Simulation summary

| Formula | Symmetry | Method | Result |
|---|---|---|---|
| CuSr | R-3m, rhombohedral | HSE06 | computed E_g 0.00 eV |
| Sc2SbS | R3m | PET-MAD-S 1.6 (machine-learned potential) | arithmetic mean of the Voigt and Reuss shear moduli 41.56 GPa; VRH-averaged elastic modulus E 104.6 GPa; elastic stiffness coefficient c11 116.5 GPa; elastic stiffness coefficient c12 29.20 GPa; elastic stiffness coefficient c13 55.49 GPa; elastic stiffness coefficient c33 154.8 GPa |